Computed values

ZrCd<sub>3</sub> (#221) by PBE -> ΔE<sub>f</sub> -0.11 eV/atom
Cs<sub>2</sub>NaCaF<sub>5</sub> (#74) by r²SCAN -> ΔE<sub>f</sub> -3.32 eV/atom
ThSnS3 (Pnma) by r2SCAN+rVV10 -> ΔE<sub>f</sub> -1.55 eV/atom
KLiS (#129) by r²SCAN -> ΔE<sub>f</sub> -1.43 eV/atom
Hf<sub>2</sub>Tl (#129) by r2SCAN+rVV10 -> ΔE<sub>f</sub> 0.10 eV/atom
CsPd<sub>2</sub>Pb<sub>3</sub> (#187) by r2SCAN+rVV10 -> ΔE<sub>f</sub> -0.22 eV/atom
Mg<sub>10</sub>Os<sub>4</sub>SiH<sub>24</sub> (#87) by r²SCAN -> ΔE<sub>f</sub> -0.38 eV/atom
K<sub>3</sub>Nb<sub>3</sub>O<sub>6</sub>(BO<sub>3</sub>)<sub>2</sub> (#157) by r2SCAN+rVV10 -> ΔE<sub>f</sub> -2.79 eV/atom
Ba<sub>2</sub>Sc<sub>3</sub>Rh<sub>9</sub> (#71) by r²SCAN -> ΔE<sub>f</sub> -0.51 eV/atom
Sc2MnRh5B2 (P4/mbm) by r²SCAN -> ΔE<sub>f</sub> -0.86 eV/atom
Y<sub>2</sub>Pd<sub>2</sub>Cd (#127) by BEEF-vdW -> ΔE<sub>f</sub> -0.80 eV/atom
ThCo<sub>2</sub>Ge<sub>2</sub> (#139) by r²SCAN -> ΔE<sub>f</sub> -0.57 eV/atom